Formula & Space group & Theory & Result \\
\hline
Ga2GeIn & R-3m & DFT-r2SCAN & width of hyperbolic range 0.00 eV; mean interband ε2 from 800 to 2500 nm 51 \\
C2NO3Y6 & C2/m & DFT-r2SCAN & interband ε2 (3 eV) 4.0; interband ε2 (5 eV) 3.2 \\
Ba10MnO20Ru4 & I4/mmm & DFT-HSE06 & sizes of the largest moments within atomic spheres (Mn) 3.10 μB; sizes of the largest moments within atomic spheres (Ru) 1.28 μB; sizes of the largest moments within atomic spheres (O) 0.18 μB \\
Ga2Hg2I7 & P1 & r2SCAN+rVV10 & states at the Fermi level 0.22 per eV per atom \\